First-principles data

According to DFT-PBEsol, randomly distributed Ar_Cu substitutional defects in copper (Cu) (Fm-3m, no. 225) (5.8 per 100 lattice sites) (remark: the lattice partly rebuilt itself on relaxing; a cell changed shape, which a film might not allow) has a r.m.s. atomic displacement √⟨u²⟩ relative to the lattice sites of 1.14 Å and a maximum principal strain across cells, referenced to the volume-matched perfect crystal, with an uncertainty of up to 2 percentage points of 12.1 %.

At the DFT-PBEsol level, chemical (antisite) disorder in titanium trialuminide (Al3Ti) (I4/mmm, no. 139) (D022 structure, long-range order parameter 0.00, where 1 is ordered and 0 random, begun with parallel moments) (remark: a cell changed shape, which a film might not allow; relaxed without spin) shows a r.m.s. atomic displacement √⟨u²⟩ relative to the lattice sites of 0.08 Å and a maximum principal strain across cells, referenced to the volume-matched perfect crystal, with an uncertainty of up to 2 percentage points of 7.6 %.

At the DFT-PBEsol level, randomly distributed N_Rh substitutional defects in rhodium monosilicide (RhSi) (Pnma, no. 62) (6.0 per 100 lattice sites, or 12% of the Rh sites) (remark: many defects may have changed form on relaxing) shows a r.m.s. atomic displacement √⟨u²⟩ relative to the lattice sites of 0.32 Å and a maximum principal strain across cells, referenced to the volume-matched perfect crystal, with an uncertainty of up to 2 percentage points of 0.3 %.

According to DFT-PBEsol, randomly distributed Cl_W substitutional defects in wolfram (W) (Im-3m, no. 229) (6.0 per 100 lattice sites) (remark: many defects may have changed form on relaxing) has a r.m.s. atomic displacement √⟨u²⟩ relative to the lattice sites of 0.16 Å and a maximum principal strain across cells, referenced to the volume-matched perfect crystal, with an uncertainty of up to 2 percentage points of 0.1 %.

At the DFT-PBEsol level, randomly distributed W_Ti substitutional defects in titanium disilicide (TiSi2) (Fddd, no. 70) (6.2 per 100 lattice sites, or 19% of the Ti sites) shows a r.m.s. atomic displacement √⟨u²⟩ relative to the lattice sites of 0.02 Å and a maximum principal strain across cells, referenced to the volume-matched perfect crystal, with an uncertainty of up to 2 percentage points of 0.3 %.

According to DFT-PBEsol, randomly distributed As_Al substitutional defects in aluminium (Al) (Fm-3m, no. 225) (12.0 per 100 lattice sites) has a r.m.s. atomic displacement √⟨u²⟩ relative to the lattice sites of 0.14 Å and a maximum principal strain across cells, referenced to the volume-matched perfect crystal, with an uncertainty of up to 2 percentage points of 2.2 %.

At the DFT-PBEsol level, randomly distributed N interstitials in IrAl (Pm-3m, no. 221) (6.1 per 100 lattice sites, begun on the site that a learned potential chose) (remark: the interstitials may not be on their most stable site; many interstitials left their starting site) shows a r.m.s. atomic displacement √⟨u²⟩ relative to the lattice sites of 0.19 Å, a maximum principal strain across cells, referenced to the volume-matched perfect crystal, with an uncertainty of up to 2 percentage points of 1.4 %, an average number of aluminum atoms coordinating an interstitial of 2.6 and an average number of iridium atoms coordinating an interstitial of 2.1.

According to DFT-PBEsol, randomly distributed Y vacancies in Al3Y (P6_3/mmc, no. 194) (6.2 per 100 lattice sites, or 25% of the Y sites) (remark: a cell changed shape, which a film might not allow) has a r.m.s. atomic displacement √⟨u²⟩ relative to the lattice sites of 0.22 Å and a maximum principal strain across cells, referenced to the volume-matched perfect crystal, with an uncertainty of up to 2 percentage points of 3.6 %.

At the DFT-PBEsol level, randomly distributed Ar_Mo substitutional defects in molybdenum (Mo) (Im-3m, no. 229) (3.0 per 100 lattice sites) shows a r.m.s. atomic displacement √⟨u²⟩ relative to the lattice sites of 0.04 Å and a maximum principal strain across cells, referenced to the volume-matched perfect crystal, with an uncertainty of up to 2 percentage points of 0.1 %.

At the DFT-PBEsol level, randomly distributed Ru_Hf substitutional defects in hafnium(III) nitride (HfN) (Fm-3m, no. 225) (12.0 per 100 lattice sites, or 24% of the Hf sites) (remark: not fully relaxed) shows a r.m.s. atomic displacement √⟨u²⟩ relative to the lattice sites of 0.21 Å and a maximum principal strain across cells, referenced to the volume-matched perfect crystal, with an uncertainty of up to 2 percentage points of 1.6 %.